At the hybrid DFT (HSE06) level, Fe3ScO6 in C2/c shows a crystal density of 4.55 g/cm³ and an E_hull (compound itself excluded from the hull) of 54 meV per atom.
According to r2SCAN+U, Ni2IrO5 in C2/c has a crystal density of 7.87 g/cm³, an E_hull (compound itself excluded from the hull) of 57 meV per atom and a total density of states (TDOS) at EF of 0.39 per eV per atom.